Compound	Space group	Method	Computed bandgap [eV]
tetragonal Au1 Cu2 Zn5	I4/mmm	HSE06	0.00